Calculated properties

formula  symmetry  method  result
CaYPt₂Ga₄  No. 38  r2SCAN  unscreened Drude plasma energy 4.74 eV; smallest principal Drude plasma energy ħω_p 4.18 eV; lowest plasmon frequency 14.02 eV; solar absorptance α_s (opaque) 42 %; luminous transmittance T_lum for a 10 nm thin film 24 %; spectral width of the hyperbolic regime 0.00 eV
CoV3Sb2(PO4)6  P1  r2SCAN+U  magnitude of the Co spin magnetic moment with spin-orbit coupling 2.56 μB; net spin magnetic moment including spin–orbit interaction 8.00 μB per formula unit
Ag₅Zn  No. 8  r2SCAN  mean atomic volume 17 Å³ per atom
MnH₂CPO₆  No. 12  r2SCAN + SOC  anisotropy constant K 0.12 MJ/m³; anisotropy energy E_ani 0.087 meV per magnetic atom
RbTl₂InBr₆  No. 148  r2SCAN+rVV10  energy above the convex hull 49 meV atom⁻¹; crystal binding energy relative to isolated atoms 2.87 eV per atom; ρ 4.97 g/cm³; formation energy E_f calculated with spin–orbit coupling (SOC) -1.127 eV per atom
Mo₃Mn  No. 223  r2SCAN  highest spin moment in any atom-centred sphere 3.13 μB; E(best non-AM order) − E(best AM order) -46 meV per magnetic atom
Cu(O₂)F  No. 31  r2SCAN  electron m* (∥ c) 0.86 m_e; m_e*[010] 1.1 m_e; m_e* along a 2.2 m_e
C₁₄H₂₀Cl₂N₂Na₂O₇S₂  No. 5  r2SCAN+rVV10  V_zz(Cl) 45.0 ×10²¹ V/m²; EFG asymmetry parameter η at the Cl site 0.04; Cl quadrupolar coupling constant C_Q (absolute value) 88.9 MHz; highest Cl NQR frequency 44.4 MHz
TaPd₁₅Sn₄  No. 123  r2SCAN  imaginary part of the dielectric constant due to interband transitions at 3 eV 14; imaginary part of the dielectric constant due to interband transitions at 5 eV 6.4
HfNb₂Sn  No. 123  r2SCAN  R at λ = 450 nm 57 %; R at λ = 550 nm 57 %; R at λ = 633 nm 57 %; R at λ = 650 nm 57 %
La₂Ni₄PdAs₃  No. 115  r2SCAN  unscreened Drude plasma energy 3.04 eV; smallest principal Drude plasma energy ħω_p 1.73 eV; lowest plasmon frequency 14.54 eV; solar absorptance α_s (opaque) 49 %; luminous transmittance T_lum for a 10 nm thin film 31 %; spectral width of the hyperbolic regime 0.00 eV
EuCuO₂  No. 166  r2SCAN+U  average Bader charge of Eu 2.05 e; average Bader charge of Cu 0.54 e; average Bader charge of O -1.29 e
La2MgNbO6  R-3  r2SCAN  density-of-states mass of conduction electrons 21 m_e; effective density of states for electrons at room temperature 2.5e+21 cm⁻³; splitting between the lowest CB and the next like-spin CB 0.00 eV; hole effective mass m_h* 8.6 m_e; hole DOS effective mass 14 m_e; VB effective density of states at room temperature 1.2e+21 cm⁻³
C₆H₈CdCl₂N₂  No. 11  r2SCAN+rVV10  shortest N–H distance 1.02 Å; shortest H–C distance 1.08 Å; shortest C–C distance 1.39 Å; shortest H–Cl distance 2.34 Å; shortest N–Cd distance 2.38 Å; shortest Cd–Cl distance 2.62 Å
Y₃RhIr₂ZnIn₂  No. 38  r2SCAN  shear modulus of elasticity 36.5 GPa; elastic modulus (E) 98.9 GPa; Poisson ratio (ν) 0.36; ρ 9.49 g/cm³; bulk modulus under hydrostatic loading 114 GPa; A_U 0.47
Sc₄Pd₂Pt₃  No. 12  r2SCAN  enthalpy of formation -1.1 eV per atom